Zr2CN4 (P-3m1); PET-OMAD-S (machine-learned potential); lowest optical phonon at the zone centre (negative if imaginary): 149.4 cm⁻¹
SiC (silicon carbide) (#24), at 5 GPa; DFT-r2SCAN; lowest optical phonon at the zone centre (negative if imaginary): 250.4 cm⁻¹
ScCuIn (F-43m); DFT-HSE06; lowest optical phonon at the zone centre (negative if imaginary): 156.0 cm⁻¹
chalcopyrite silver indium telluride, under uniaxial strain of +0.75% in the [110] direction; PET-MAD-S 1.6 (machine-learned potential); lowest optical phonon at the zone centre (negative if imaginary): 29.22 cm⁻¹
ReB$_2$ (rhenium diboride) (#194); HISS; lowest optical phonon at the zone centre (negative if imaginary): 38.48 cm⁻¹
LuBiO$_2$I$_2$ (#99); optB88-vdW; lowest optical phonon at the zone centre (negative if imaginary): 44.93 cm⁻¹
InSbV2O8 (P2); DFT-PBEsol; lowest optical phonon at the zone centre (negative if imaginary): 25.21 cm⁻¹; mean electronic relative permittivity: 3.700; long-wavelength refractive index (mean over directions): 1.923
Cs2TlVSe4 (I-42m); DFT-PBEsol; lowest optical phonon at the zone centre (negative if imaginary): 31.55 cm⁻¹; mean electronic relative permittivity: 5.994; long-wavelength refractive index (mean over directions): 2.448
NiCuTe (#216), -2% equibiaxial strain in (001); DFT-HSE06 (remark: doubtful: the k-mesh, or the interpolation on it, may be too coarse); lowest optical phonon at the zone centre (negative if imaginary): 113.3 cm⁻¹
ThO2 (Fm-3m), at 3 GPa; DFT-r2SCAN; lowest optical phonon at the zone centre (negative if imaginary): 284.8 cm⁻¹; mean lattice thermal conductivity at 300 K: 19.02 W/(m K); mean lattice thermal conductivity at 300 K with a single isotope of each element: 19.03 W/(m K); vs observed: ThO2 (Fm-3m) at ambient pressure: thermal conductivity = 13 W/(m K) (300 K)
LiHfIrGe (F-43m); PET-OMat-S (machine-learned potential); lowest optical phonon at the zone centre (negative if imaginary): 153.5 cm⁻¹
Pd4Se (P-421c); PET-OMat-S (machine-learned potential); lowest optical phonon at the zone centre (negative if imaginary): 60.29 cm⁻¹
Cu$_2$CdSiSeTe$_3$ (#8), under uniaxial strain of -3% in the [100] direction; DFT-PBEsol; lowest optical phonon at the zone centre (negative if imaginary): 41.29 cm⁻¹
Hg$_2$Mg$_4$SeTe$_5$ (#156), under uniaxial strain of +0.8% in the [11$\bar{2}$0] direction; DFT-PBEsol; lowest optical phonon at the zone centre (negative if imaginary): 15.14 cm⁻¹
ordered Ba$_{0.25}$Sr$_{0.75}$O (#221), -2% equibiaxial strain in (001); optB88-vdW; lowest optical phonon at the zone centre (negative if imaginary): 36.42 cm⁻¹
arsenopyrite-type FeAsTe, under uniaxial strain of -2% in the [010] direction; DFT-HSE06; lowest optical phonon at the zone centre (negative if imaginary): 108.7 cm⁻¹
Sr$_2$FeO$_2$F$_2$ (#139), under uniaxial strain of -2.4% in the [110] direction; DFT-HSE06; lowest optical phonon at the zone centre (negative if imaginary): 118.6 cm⁻¹
NbZrGe$_2$As$_2$ (#99); optB88-vdW; lowest optical phonon at the zone centre (negative if imaginary): 96.27 cm⁻¹
ZnPInS4 (Imma); DFT-PBEsol; lowest optical phonon at the zone centre (negative if imaginary): -147.7 cm⁻¹
rhombohedral Bi2Te3 (R-3m), +1.5% uniaxial strain along [11-20]; GFN1-xTB (tight binding); lowest optical phonon at the zone centre (negative if imaginary): 45.66 cm⁻¹
CdB$_2$TiO$_6$ (#148); DFT-r2SCAN; lowest optical phonon at the zone centre (negative if imaginary): 146.5 cm⁻¹; mean electronic relative permittivity: 4.281; long-wavelength refractive index (mean over directions): 2.069; birefringence (extraordinary less ordinary index): -0.185
OsCu$_5$ (#65), at the lattice parameters of OsPt$_5$; DFT-PBEsol; lowest optical phonon at the zone centre (negative if imaginary): 85.99 cm⁻¹
Ca2NiPd (Fm-3m), on the lattice of Ca2PtPd; DFT-PBEsol; lowest optical phonon at the zone centre (negative if imaginary): 75.54 cm⁻¹
ZnAl$_2$SnAs$_4$ (#121); DFT-r2SCAN; lowest optical phonon at the zone centre (negative if imaginary): 84.77 cm⁻¹